DFT results

Co3Si (cobalt silicide) (I4/mcm) by PBEsol+SOC → net spin moment 0.4 μB per atom
Fe2Co3Pd3 intermetallic (P3m1), (11-20) face, 5.3 Å thick layer by PBEsol → net spin moment 1.5 μB per atom